First-principles data

1. orthorhombic MgBaS2(001) surface in #62, 6.9 Å thick layer: HISS calculated minimum direct energy gap 3.719 eV
2. Cd2Hg2ZnTe5 in I-4m2, (100) surface, 9.1 Å film: HSE06 calculated minimum direct energy gap 1.608 eV